Task: estimate the r²SCAN + T-matrix and Boltzmann transport result for Sb_Ga in alpha-Ga2O3 (neutral defects at 1e20 cm⁻³) (remark: this method missed its lab check).
Answer: mean phonon-defect scattering rate from the mass change alone (1.5 THz) 0.16 ns⁻¹, mean phonon-defect scattering rate from the mass change alone (2 THz) 0.65 ns⁻¹, mean phonon-defect scattering rate from the mass change alone (3 THz) 8.2 ns⁻¹, mean phonon-defect scattering rate from the mass change alone (4 THz) 35 ns⁻¹, mean phonon-defect scattering rate from the mass change alone (6 THz) 23 ns⁻¹ and mean phonon-defect scattering rate from the mass change alone (8 THz) 24 ns⁻¹

Q: What does rev-vdW-DF2//r²SCAN+rVV10 give for the etch step (*N)SiF3 + HF(g) + NH3(g) → *NH + NH3(g) + SiF4(g) (HF breaking the last Si-N back bond, with NH3 as the proton's relay; once the site has reacted with 2 HF; the site also has a dative bond) on β-Si3N4(0001) with 6.0 × 10^14 cm⁻² NH2 and 6.0 × 10^14 cm⁻² NH (surface area of 1.50 nm² per cell) (remark: not checked against measurements; the reference surface relaxed to a lower form)?
A: The co-adsorption energy of both molecules before reaction (negative if bound) is -1.25 eV, the reaction energy (from the separated reactants to the separated products) is -0.59 eV, the reaction energy (from the separated reactants to the adsorbed products, before desorption) is -1.78 eV and the desorption energy of both gaseous products is 1.19 eV.